DFT results

Q: What does DFT-HSE06 give for a (001)-oriented surface of Ag2Cu3Al (P2/m) (13.1 Å film)?
A: The theoretical band-gap energy is 0.00 eV.

Q: What does DFT-PBEsol give for a (101)-oriented surface of VSn2 (I4/mcm) (6.2 Å film)?
A: The magnetic moment is 0.10 μB per atom.

Q: What does DFT-HSE06 give for Ba2Nb2O7 (C2/m)?
A: The formation energy per atom is -2.96 eV/atom.

Task: estimate the DFT-HSE06 result for a (101)-oriented surface of Cs2IrCl4Br2 (I4/mmm) (11.9 Å film).
Answer: electron affinity 5.28 eV